First-principles data

Compound	Space group	Case	Functional	Remark	Result
Co2AgCu	R3m	-	HSE06 hybrid DFT	doubtful: it includes the strain energy of another functional's geometry	energy of formation 0.15 eV/atom
CrIr₅(10-10) surface	P-62m	4.1 Å thick film	HSE06 hybrid DFT	doubtful: it includes the strain energy of another functional's geometry	surface energy 2.81 J/m2
WTi₂C₂Si	P6₃/mmc	point defect As_Si, 1 out of 8	DFT (PBEsol)	-	substitution energy -0.14 eV
Ge₂Si(100) surface	P2₁	H-passivated thin film, t = 11.7 Å	DFT-LDA	doubtful: it includes the strain energy of another functional's geometry	surface energy relative to the bulk and H2 molecules 0.258 J/m²
beta-gallium(II) selenide	-	point defect Nb_Se, 1 out of 16	vdW-DF	doubtful: it includes the strain energy of another functional's geometry	substitution energy 4.93 eV
La₂Zn₃AlGe₄	C222	point defect Ni_Ge (site 1 of 3), 1 out of 12	DFT (PBEsol)	-	substitution energy -0.67 eV
Mg₃Ni₄P₄	C2/m	point defect Ni_Mg⁰ (6-fold site), 33-atom supercell, elemental reference states	SOGGA	doubtful: it includes the strain energy of another functional's geometry	defect formation energy 1.12 eV
Sr₂PdNi₃Ge₄	C222	point defect Al_Ge (site 1 of 3), 1 out of 12	HSE06 hybrid DFT	-	substitution energy 0.03 eV
CaNiIn₄(110) surface	Cmcm	4.2 Å thick film	DFT (PBEsol)	-	surface energy 0.94 J/m2
Tl₂SnF₂Cl₄	C2/m	-	HSE06 hybrid DFT	-	calculated widest gap near the Fermi level 4.037 eV; calculated gap between filled and empty levels 4.037 eV
MnIr₄(001) surface	I4/m	7.6 Å thick film	DFT (PBEsol)	not the ground state	density of states within about 0.2 eV of the Fermi level 1.278 states/eV per atom; spin polarisation near the Fermi level 13.63 %; largest spin moment on one atom 3.575 μB
CsKO₈BrCl	R3m	-	DFT (PBEsol)	-	mean electron mass 1.14 m_e